amorphous InGaZnO4 of low density (5.53 g/cm³), O atom (bonded to 3 Ga; 2.99 Å from the defect) at interstitial H (charge -1; as H on metal; nearest metals Zn at 1.6 Å, Ga at 2.0 Å, Zn at 3.0 Å, Zn at 3.1 Å and In at 3.2 Å) by r²SCAN (remark: not checked against measurements; a learned potential made the glass; usually not the lowest form at this charge; without the cell's charged background, about 0.2 eV higher per unit of positive charge; with the core hole its sign may differ) => initial-state O 1s binding-energy shift (relative to its element's mean in the defect-free film) -0.04 eV, initial-state O 1s binding-energy shift (relative to the same atom without the defect) -0.19 eV